Simulation summary

ThAg₂F₆ (Immm) | r²SCAN | density of states effective mass for electrons: 0.58 m_0 | effective conduction band density of states (300 K): 1.1e+19 cm⁻³ | energy difference between the first and second conduction bands: 2.22 eV | effective hole mass: 6.9 m_0 | hole density-of-states effective mass: 8.0 m_0 | N_V (300 K): 5.6e+20 cm⁻³
NiBa₃ON₂ (P4/mmm) | r²SCAN | density of states effective mass for electrons: 1.0 m_0 | effective conduction band density of states (300 K): 2.6e+19 cm⁻³ | energy offset of the next same-spin conduction band: 0.00 eV | effective hole mass: 16 m_0 | hole density-of-states effective mass: 15 m_0 | N_V (300 K): 1.4e+21 cm⁻³
C₁₈H₂₄CuN₂O₁₆S₂ (P1̄) | r2SCAN+rVV10 | density of states effective mass for electrons: 6.8 m_0 | effective conduction band density of states (300 K): 4.5e+20 cm⁻³ | energy offset of the next same-spin conduction band: 0.64 eV | energy separation to the opposite-spin conduction band minimum: 0.64 eV | effective hole mass: 29 m_0 | hole density-of-states effective mass: 6.1 m_0
LiCd2InS4 (I-42m) | r²SCAN | density of states effective mass for electrons: 0.23 m_0 | effective conduction band density of states (300 K): 2.8e+18 cm⁻³ | energy difference between the first and second conduction bands: 1.79 eV | effective hole mass: 1.0 m_0 | hole density-of-states effective mass: 2.3 m_0 | N_V (300 K): 9e+19 cm⁻³
Sr₂BaNa₃Sb₃ (Amm2) | r2SCAN+rVV10 | density of states effective mass for electrons: 0.54 m_0 | effective conduction band density of states (300 K): 1e+19 cm⁻³ | energy difference between the first and second conduction bands: 0.33 eV | effective hole mass: 0.50 m_0 | hole density-of-states effective mass: 0.66 m_0 | N_V (300 K): 1.3e+19 cm⁻³
Ba4MgSi2N6 (Fddd) | r²SCAN | density of states effective mass for electrons: 1.6 m_0 | effective conduction band density of states (300 K): 4.9e+19 cm⁻³ | energy difference between the first and second conduction bands: 0.32 eV | effective hole mass: 2.1 m_0 | hole density-of-states effective mass: 5.7 m_0 | N_V (300 K): 3.4e+20 cm⁻³
PuZn₂HgO₆ (P1) | r²SCAN | density of states effective mass for electrons: 4.4 m_0 | effective conduction band density of states (300 K): 2.3e+20 cm⁻³ | energy offset of the next same-spin conduction band: 0.05 eV | energy separation to the opposite-spin conduction band minimum: 0.66 eV | effective hole mass: 5.4 m_0 | hole density-of-states effective mass: 5.1 m_0
SbF5 (C2/c) | r2SCAN+rVV10 | density of states effective mass for electrons: 0.84 m_0 | effective conduction band density of states (300 K): 1.9e+19 cm⁻³ | energy difference between the first and second conduction bands: 1.90 eV | effective hole mass: 12 m_0 | hole density-of-states effective mass: 27 m_0 | N_V (300 K): 3.5e+21 cm⁻³
SnV₂P₃O₁₂ (C2) | r2SCAN+U | density of states effective mass for electrons: 7.7 m_0 | effective conduction band density of states (300 K): 5.4e+20 cm⁻³ | energy offset of the next same-spin conduction band: 0.00 eV | energy separation to the opposite-spin conduction band minimum: 0.90 eV | effective hole mass: 45 m_0 | hole density-of-states effective mass: 10 m_0
Ca(VO)₂(PO₄)₂·4H₂O (P1) | r2SCAN+U | density of states effective mass for electrons: 11 m_0 | effective conduction band density of states (300 K): 9.7e+20 cm⁻³ | energy offset of the next same-spin conduction band: 0.00 eV | energy separation to the opposite-spin conduction band minimum: 0.75 eV | effective hole mass: 6.1 m_0 | hole density-of-states effective mass: 4.9 m_0
PrSCl (P2₁/c) | r2SCAN+rVV10 | density of states effective mass for electrons: 1.2 m_0 | effective conduction band density of states (300 K): 3.1e+19 cm⁻³ | energy difference between the first and second conduction bands: 0.07 eV | effective hole mass: 1.1 m_0 | hole density-of-states effective mass: 4.6 m_0 | N_V (300 K): 2.5e+20 cm⁻³
LiMnBO3 (P-6) | r2SCAN+U | density of states effective mass for electrons: 0.53 m_0 | effective conduction band density of states (300 K): 9.8e+18 cm⁻³ | energy offset of the next same-spin conduction band: 1.10 eV | effective hole mass: 4.2 m_0 | hole density-of-states effective mass: 8.7 m_0 | N_V (300 K): 6.5e+20 cm⁻³
Au₂Rb₂TeSe (Amm2) | r2SCAN+rVV10 | density of states effective mass for electrons: 1.0 m_0 | effective conduction band density of states (300 K): 2.6e+19 cm⁻³ | energy difference between the first and second conduction bands: 0.25 eV | effective hole mass: 0.82 m_0 | hole density-of-states effective mass: 0.97 m_0 | N_V (300 K): 2.4e+19 cm⁻³
MgSrF₄ (Cmcm) | r²SCAN | density of states effective mass for electrons: 0.58 m_0 | effective conduction band density of states (300 K): 1.1e+19 cm⁻³ | energy difference between the first and second conduction bands: 2.22 eV | effective hole mass: 8.6 m_0 | hole density-of-states effective mass: 17 m_0 | N_V (300 K): 1.8e+21 cm⁻³
C₆H₉N₂O₅P (Cc) | r2SCAN+rVV10 | density of states effective mass for electrons: 8.2 m_0 | effective conduction band density of states (300 K): 5.9e+20 cm⁻³ | energy difference between the first and second conduction bands: 0.00 eV | effective hole mass: 12 m_0 | hole density-of-states effective mass: 13 m_0 | N_V (300 K): 1.1e+21 cm⁻³
BiLa₂K₃S₆ (C2/m) | r2SCAN+rVV10 | density of states effective mass for electrons: 2.1 m_0 | effective conduction band density of states (300 K): 7.8e+19 cm⁻³ | energy difference between the first and second conduction bands: 0.17 eV | effective hole mass: 3.0 m_0 | hole density-of-states effective mass: 11 m_0 | N_V (300 K): 8.7e+20 cm⁻³